Simulation summary

CrCaP2O7 [P-1] was studied in HSE06 hybrid DFT, where its calculated band gap E_g equals 4.6 eV.